r2SCAN+rVV10 gives a free-standing (101) slab of polar orthorhombic (Pca21) ZrO2 with 8 cation layers (polarization along c, HF adsorbed on both sides, 1 per side per 37 Å² surface cell) (remark: not checked against measurements; it may have no barrier to the lower form; only metastable) a layer-averaged bond length for cation layer 7 (layer 1 at the positive polar face) of 2.130 Å and a layer-averaged bond length for cation layer 8 (layer 1 at the positive polar face) of 2.073 Å.
r2SCAN+rVV10 gives a free-standing (101) slab of polar orthorhombic (Pca21) Hf0.5Zr0.5O2 with 8 cation layers (peroxide-forming O adatoms at a coverage of 3 per 37 Å² on each side, polar axis along [001], Hf and Zr on alternating planes) (remark: not checked against measurements) a layer-averaged bond length for cation layer 7 (layer 1 at the positive polar face) of 2.120 Å and a layer-averaged bond length for cation layer 8 (layer 1 at the positive polar face) of 2.146 Å.